Calculated properties

Formula & System & Functional & Remark & Result \\
\hline
amorphous phase of In-Ga-Zn-O with 3:1:1 cation stoichiometry & O atom (bonded to 2 In and 1 Zn; 3.22 Å from the defect) at an O vacancy holding two H (charge 0; as two H on metals; the missing O was bonded to 3 In; nearest metals In at 2.0 Å, In at 2.2 Å, In at 2.5 Å, Zn at 2.6 Å and In at 3.6 Å) & r2SCAN & not checked against measurements; a learned potential made the glass; with the core hole its sign may differ & initial-state O 1s binding-energy shift (relative to its element's mean in the defect-free film) -0.31 eV; initial-state O 1s binding-energy shift (relative to the same atom without the defect) -0.01 eV \\
surface reaction SiN(CH$_{3}$)$_{2}$(ads) + H(ads) → HN(CH$_{3}$)$_{2}$(ads) + Si(ads) on Si-terminated IrSi(011) (lattice parameters b < a < c) & - & harmonic transition-state theory on r²SCAN+rVV10//rev-vdW-DF2 & the same calculation in rev-vdW-DF2 missed its lab check on barriers & log10 of the forward rate constant in s⁻¹ (200 °C, per site at unit coverages) 2.0; log10 of the forward rate constant in s⁻¹ (300 °C, per site at unit coverages) 3.9; log10 of the forward rate constant in s⁻¹ (400 °C, per site at unit coverages) 5.3; log10 of the backward rate constant in s⁻¹ (300 °C, per site at unit coverages) 3.8 \\